Computed values

Calculations on YBiBr6 (space group P312) with r²SCAN yield a net spin moment of 0.00 Bohr magnetons per atom.
Calculations on rhombohedral Ba2Ca(BO3)2 (space group R-3m) with r²SCAN yield a net spin moment of 0.00 Bohr magnetons per atom.